Simulation summary

Task: estimate the r²SCAN result for a neutral In antisite on the As site (site 2 of 3) in ordered In0.2Al0.8As0.6Sb0.4 (Cm) (30-atom supercell, referenced to the pure elements) (remark: doubtful).
Answer: E_form 3.35 eV

Task: estimate the r²SCAN result for a Nb atom occupying a Hf lattice site in Hf2TiGeO8 (P2/m) (1 of 4 replaced) (remark: doubtful: the moment doesn't fit the electron count, so bands are partly filled on this k-mesh).
Answer: cell spin magnetic moment 0.635 μ_B and maximum local spin moment 0.307 μ_B

Q: What does PET-MAD-S 1.6 (machine-learned potential) give for the (110) surface of In5S7 (C2/m) (10.8 Å film)?
A: The surface energy is 0.41 J m⁻².

Q: What does r2SCAN+SOC give for Y2IrGa3 (P6_3/mmc) (remark: doubtful: it includes the strain energy of another functional's geometry)?
A: The heat of formation is -0.83 eV/atom.

Q: What does HSE give for a (110)-oriented film of NbPt2 (approx. thickness 10 Å, Ta instead of the outermost Nb)?
A: The average DOS within approximately ±0.2 eV of the Fermi level is 0.428 states/eV per atom.

Task: estimate the r2SCAN+D3(BJ)-ATM result for a neutral native Ca interstitial in hexagonal perovskite Ba3CaRu2O9 (30-atom supercell) (remark: not the ground state; doubtful: a missing or small moment may come from starting with too little spin, or none).
Answer: theoretical largest spacing between adjacent energy levels near the Fermi level 0.281 eV and theoretical HOMO-LUMO gap 0.281 eV

Task: estimate the GGA-PBEsol result for a neutral V-on-Ga antisite in VMnGa (I4mm) (27-atom cell).
Answer: average DOS within approximately ±0.4 eV of the Fermi level 0.760 states/eV per atom

Task: estimate the GGA-PBEsol result for Co2CuAl2 (I4/mmm).
Answer: magnetic moment per atom 0.48 μB per atom

Task: estimate the optB86b-vdW result for AgMn2AsTe4 (I-42m) (remark: not the ground state).
Answer: maximum local spin moment 4.074 μ_B

Q: What does GGA-PBEsol give for Y3ScIn4 (P4/mmm)?
A: The softest optical mode frequency at q = 0 (negative if unstable) is 60.07 cm-1.

Q: What does M08-SO give for ordered In0.4Ga0.4Al0.2As (I-4m2)?
A: The theoretical largest spacing between adjacent energy levels near the Fermi level is 2.258 eV and the theoretical HOMO-LUMO gap is 2.258 eV.

Q: What does HSE give for the (110) surface of BiTeS (C2/m) (d_slab = 16.4 Å)?
A: The electron work function is 4.45 eV.

Task: estimate the BEEF-vdW result for a neutral Al-site vacancy (next to 5 Al, 8 Fe and 1 Ta) in TaFe4Al3 (P4/mmm) (32-atom supercell) (remark: doubtful).
Answer: cell spin magnetic moment 9.946 μ_B

Task: estimate the r²SCAN result for a neutral Hg-site vacancy (site 3 of 7) in Hg7SeTe6 (Cm) (42-atom supercell, referenced to the pure elements).
Answer: E_form 1.58 eV

Q: What does r²SCAN give for a neutral Ag-site vacancy (site 1 of 2) in Ag2ZnCl4 (I-4) (35-atom supercell, referenced to the pure elements)?
A: The E_form is 1.43 eV.

Q: What does LDA give for Mn2IrAl (F-43m) (remark: doubtful: it includes the strain energy of another functional's geometry)?
A: The heat of formation is -0.05 eV/atom.

Task: estimate the r2SCAN+rVV10 result for an As atom occupying a Te lattice site (next to 1 Ag, 1 Cu and 2 In) in Ag3CuIn4Te8 (P-4) (1 of 16 replaced).
Answer: ΔE_sub 0.91 eV

Task: estimate the LDA result for Sc3RhNi2Si3 (Amm2).
Answer: theoretical energy gap 0.00 eV

Q: What does r²SCAN give for a neutral Ba-site vacancy in BaPd2Al5 (Immm) (32-atom supercell)?
A: The average DOS within approximately ±0.4 eV of the Fermi level is 0.359 states/eV per atom.

Q: What does PBEsol+U give for the (10-10) surface of α-UO3 (P-3m1) (d_slab = 19.5 Å) (remark: doubtful: it includes the strain energy of another functional's geometry)?
A: The surface energy is 0.64 J m⁻².

Task: estimate the optPBE-vdW result for I substituting for S (next to 1 Hf and 2 Sn) in HfSn3S2Se6 (Pm) (1 in 4) (remark: doubtful: it includes the strain energy of another functional's geometry).
Answer: ΔE_sub -0.28 eV

Task: estimate the r²SCAN result for a neutral H interstitial defect in Hf3Zr3NiSb2 (P31m) (27-atom supercell).
Answer: average DOS within approximately ±0.4 eV of the Fermi level 0.602 states/eV per atom

Q: What does GGA-PBEsol give for an Al atom occupying a Ga lattice site (site 3 of 7) in Mg3Ga13 (Amm2) (1 of 26 replaced)?
A: The ΔE_sub is 0.10 eV.

Task: estimate the r²SCAN result for the (11-20) surface of ordered Ga0.75Al0.25As (P3m1) (d_slab = 6.0 Å).
Answer: VBM depth below vacuum 5.62 eV